Simulation summary

1. Pbcn Hf₀.₅Zr₀.₅O₂ (111) slab in vacuum (5 cation layers), indexed on a 4.9 × 5.7 × 5.2 Å cell, Hf and Zr in alternate planes, with 1 HF taken up on each face per 48 Å² cell: r2SCAN+rVV10 (remark: not checked against measurements; the bare film is only metastable; it may have no barrier to the lower form; only metastable) ΔE_ads per HF vs. the bare slab (exothermic if negative) -2.617 eV
2. c-HfO₂ (100) slab in vacuum (Fm-3m, 6 cation layers), with 2 H2O taken up on each face per 25 Å² cell: r2SCAN on r2SCAN+rVV10 geometries (remark: the same calculation in r2SCAN+rVV10 missed its lab check; the film left that phase as it relaxed, and what it became depends on the search; the bare film was held to its symmetry) ΔE_ads per H₂O vs. the bare slab (exothermic if negative) -2.637 eV
3. Pca2_1 ZrO₂ (101) slab in vacuum (8 cation layers), polar axis c, with 1 × (O replaced by N on the positive face and H⁺ added on the negative face) per 37 Å² cell: HSE06 on r2SCAN+rVV10 geometries (remark: not checked against measurements; the bare film is only metastable) formation energy per surface charge pair from the bare film and NH₃, with H₂O as byproduct (negative values are favorable) -0.015 eV